With r2SCAN with semicore states, we obtain for a Zn atom (bonded to 3 O at 1.84 to 1.96 Å) in amorphous In-Ga-Zn oxide (In:Ga:Zn = 1:2:1) (defect-free, quenched sample 8) (remark: such values missed their lab check; a learned potential made the glass) a QCC C_Q for Zn-67 of 56.6 MHz. Calculations on a Zn atom (bonded to 4 O; 2.90 Å from the defect) at an O vacancy holding one H (charge +1; as H on metal; the missing O was bonded to 4 Zn; nearest metals Zn at 2.0 Å, Zn at 2.0 Å, Zn at 2.9 Å, Zn at 2.9 Å and Zn at 3.3 Å) in amorphous In-Ga-Zn oxide (In:Ga:Zn = 1:3:6) with r²SCAN (remark: such values missed their lab check; a learned potential made the glass; the sign means little, as η is near 1) yield a QCC C_Q for Zn-67 of 23.9 MHz and a ηQ of 0.94. With LAK on r2SCAN geometries, we obtain for a Zn atom (bonded to 4 O; 2.98 Å from the defect) at interstitial H (charge -1; as H on metal; nearest metals Ga at 1.6 Å, Ga at 2.4 Å, Zn at 3.0 Å, Zn at 3.2 Å and Zn at 3.3 Å) in amorphous oxide of Ga and Zn in the atomic ratio 1:2 (remark: such values missed their lab check; a learned potential made the glass; usually not the lowest form at this charge; includes a lasting rearrangement of the glass) a QCC C_Q for Zn-67 of 16.0 MHz. Calculations on a Zn atom (bonded to 5 O; 2.36 Å from the defect) at an O vacancy holding two H (charge +2; as one H on metal and a hydroxyl; the missing O was bonded to 2 In and 2 Zn; nearest metals Zn at 1.8 Å, In at 2.4 Å, In at 2.4 Å, Zn at 2.8 Å and Zn at 3.6 Å) in amorphous oxide of In and Zn in the atomic ratio 1:5 with HSE06 on r2SCAN geometries (remark: such values missed their lab check; a learned potential made the glass) yield a QCC C_Q for Zn-67 of 8.9 MHz. With LAK on r2SCAN geometries, we obtain for a Zn atom (bonded to 4 O; to 5 O without the defect; 1.96 Å from the defect) at an O vacancy holding one H (charge -1; as H on metal; the missing O was bonded to 1 In and 3 Zn; nearest metals In at 1.7 Å, Zn at 1.9 Å, Zn at 2.0 Å, Zn at 2.2 Å and Zn at 3.1 Å) in amorphous In-Zn oxide (In:Zn = 1:3) (remark: such values missed their lab check; a learned potential made the glass; it may ionize in a larger cell; metals trap two of the electrons, and in HSE06 such forms are almost never as stable as charge +1) a QCC C_Q for Zn-67 of -17.5 MHz. Calculations on a Zn atom (neighbours O at 1.88, 2.08 and 2.11 Å; H at 1.63 Å; nearest metal Ga at 2.66 Å; 1.35 Å from the defect) at an O vacancy holding one H (charge -1; as H on metal; the missing O was bonded to 2 Ga and 2 Zn; nearest metals Zn at 1.3 Å, Ga at 1.9 Å, Ga at 2.4 Å, Zn at 2.5 Å and Zn at 2.9 Å) in amorphous oxide with a metal composition of In:Ga:Zn = 1:1:4 with LAK on r2SCAN geometries (remark: such values missed their lab check; a learned potential made the glass; metals trap two of the electrons, and in HSE06 such forms are almost never as stable as charge +1) yield a QCC C_Q for Zn-67 of -34.2 MHz and a ηQ of 0.34. With r²SCAN, we obtain for a Zn atom (bonded to 5 O; 3.58 Å from the defect) at an O vacancy holding one H (charge -1; as H on metal; the missing O was bonded to 2 In and 2 Zn; nearest metals In at 1.7 Å, Zn at 1.9 Å, In at 2.1 Å, Zn at 2.4 Å and Ga at 3.4 Å) in melt-quenched amorphous InGaZnO4 (quench rate 3 K/ps) (remark: such values missed their lab check; a learned potential made the glass; it may ionize in a larger cell; metals trap two of the electrons, and in HSE06 such forms are almost never as stable as charge +1) a QCC C_Q for Zn-67 of -16.2 MHz and a ηQ of 0.71. Calculations on a Zn atom (bonded to 4 O at 1.89 to 2.07 Å) in amorphous oxide of Ga and Zn in the atomic ratio 1:1 (defect-free quenched configuration #7) with LAK on r2SCAN geometries (remark: such values missed their lab check; a learned potential made the glass) yield a QCC C_Q for Zn-67 of 24.0 MHz.